DFT results

Compound  Symmetry  Case  Theory  Remark  Result
CaAl12O19  P63/mmc  holes  r²SCAN+SOC  -  Seebeck coefficient at 900 K and a carrier concentration of 1e+18 cm⁻³ 664 uV/K; Seebeck coefficient at 900 K and a carrier concentration of 1e+19 cm⁻³ 465 uV/K; Seebeck coefficient at 900 K and a carrier concentration of 1e+20 cm⁻³ 267 uV/K; Seebeck coefficient at 900 K and a carrier concentration of 1e+21 cm⁻³ 78 uV/K
Al2HgSe4  Fd-3m  electrons as charge carriers  r²SCAN+SOC  -  Seebeck coefficient at 900 K and a carrier concentration of 1e+18 cm⁻³ -312 uV/K; Seebeck coefficient at 900 K and a carrier concentration of 1e+19 cm⁻³ -152 uV/K
LuRbS2  R-3m  electrons as charge carriers  r²SCAN+SOC  -  Seebeck coefficient at 900 K and a carrier concentration of 1e+18 cm⁻³ -671 uV/K; Seebeck coefficient at 900 K and a carrier concentration of 1e+19 cm⁻³ -473 uV/K; Seebeck coefficient at 900 K and a carrier concentration of 1e+20 cm⁻³ -278 uV/K; Seebeck coefficient at 900 K and a carrier concentration of 1e+21 cm⁻³ -111 uV/K
ordered BeSn0.5Si0.5P2  I-4  electrons as charge carriers  HSE06+SOC  -  Seebeck coefficient at 900 K and a carrier concentration of 1e+18 cm⁻³ -614 uV/K; Seebeck coefficient at 900 K and a carrier concentration of 1e+19 cm⁻³ -420 uV/K; Seebeck coefficient at 900 K and a carrier concentration of 1e+20 cm⁻³ -247 uV/K; Seebeck coefficient at 900 K and a carrier concentration of 1e+21 cm⁻³ -112 uV/K
Ag2HgSiO4  Fmm2  electrons  HSE06+SOC  -  Seebeck coefficient at 900 K and a carrier concentration of 1e+18 cm⁻³ -501 uV/K; Seebeck coefficient at 900 K and a carrier concentration of 1e+19 cm⁻³ -312 uV/K; Seebeck coefficient at 900 K and a carrier concentration of 1e+20 cm⁻³ -136 uV/K
Ba2H10Mg3  C2/m  p-type conduction  HSE06+SOC  -  Seebeck coefficient at 900 K and a carrier concentration of 1e+18 cm⁻³ 755 uV/K; Seebeck coefficient at 900 K and a carrier concentration of 1e+19 cm⁻³ 557 uV/K; Seebeck coefficient at 900 K and a carrier concentration of 1e+20 cm⁻³ 358 uV/K; Seebeck coefficient at 900 K and a carrier concentration of 1e+21 cm⁻³ 159 uV/K
Y3Ga5TiO14  P321  electrons  r²SCAN+SOC  -  Seebeck coefficient at 900 K and a carrier concentration of 1e+18 cm⁻³ -746 uV/K; Seebeck coefficient at 900 K and a carrier concentration of 1e+19 cm⁻³ -548 uV/K; Seebeck coefficient at 900 K and a carrier concentration of 1e+20 cm⁻³ -349 uV/K; Seebeck coefficient at 900 K and a carrier concentration of 1e+21 cm⁻³ -146 uV/K
B2ReTi2  P4/mbm  electrons as charge carriers  r²SCAN+SOC  The undoped crystal's own electrons and holes change the coefficient by 10 μV/K or more up to 10²¹ per cm³ at 300 K, up to 10²¹ at 600 K and up to 10²¹ at 900 K, and the second set's often at heavier doping and lower temperature too. Those values, of which some even have their sign reversed, hang on the overlap, and on giving electrons and holes the same relaxation time. r2SCAN can close a real gap. HSE06 gives these bands no gap  Seebeck coefficient at 900 K and a carrier concentration of 1e+18 cm⁻³ 11 uV/K; Seebeck coefficient at 900 K and a carrier concentration of 1e+19 cm⁻³ 11 uV/K; Seebeck coefficient at 900 K and a carrier concentration of 1e+20 cm⁻³ 10 uV/K; Seebeck coefficient at 900 K and a carrier concentration of 1e+21 cm⁻³ 9 uV/K